Calculated properties

| Compound | Symmetry | Case | Method | Result |
|---|---|---|---|---|
| In$_{2}$Ga$_{2}$TeS$_{5}$ | Cm, No. 8 | - | rVV10 | harmonic mean of the directional hole effective masses 0.527 m₀; modulus of rigidity (Hill average) 17.62 GPa; Young's modulus E in the Hill approximation 45.34 GPa; highest Γ-point phonon frequency of the simulation cell 358.4 cm-1; energy of mixing ΔE$_{mix}$ (reference states: InGaTe$_{3}$ and InGaS$_{3}$, both in space group Cmc21) 12.44 meV/atom; VRH Poisson's ratio 0.286 |
| barium zirconium titanium oxide Ba$_{2}$ZrTiO$_{6}$ | Fm$\bar{3}$m, No. 225 | - | r2SCAN+D3(BJ)-ATM | heat of formation -3.55 eV atom⁻¹ |
| Sn$_{3}$S$_{2}$Se$_{4}$ | P3m1, No. 156 | -0.5% axial strain in the [0001] direction | r2SCAN+D3(BJ) | mean strain normal to the load axis 0.034 % |
| intermetallic Hf$_{2}$W | C2/m, No. 12 | - | HSE | heat of formation 0.15 eV atom⁻¹ |
| BaYBS$_{4}$ | C2/m, No. 12 | - | SevenNet-0 (machine-learned potential) | V/N 23.4 Å³/atom |
| lead oxide Pb$_{3}$O$_{4}$ | Pbam, No. 55 | +3% axial strain in the [010] direction | r²SCAN | d$_{max}$ from O to its first coordination shell 2.560 angstrom; mean strain normal to the load axis -0.557 % |
| CsSbCl$_{6}$ | R$\bar{3}$, No. 148 | - | r²SCAN | V/N 30.8 Å³/atom |
| intermetallic ScPd$_{2}$Ga | P6$_{3}$/mmc, No. 194 | - | GGA-PBEsol | C33 194.7 GPa; C44 30.45 GPa; VRH Poisson's ratio 0.375; polycrystalline longitudinal sound velocity 4.784 km/s; shear sound speed (polycrystalline) 2.140 km/s; Debye temperature from elastic constants 281.6 K |